Formula  Space group  Theory  Remark  Theoretical VBM–CBM gap [eV]
orthorhombic VMoSiGe  Pmm2, orthorhombic  HSE  doubtful: it relaxed to a cell whose proportions differ from the given one's by over 8%  0.0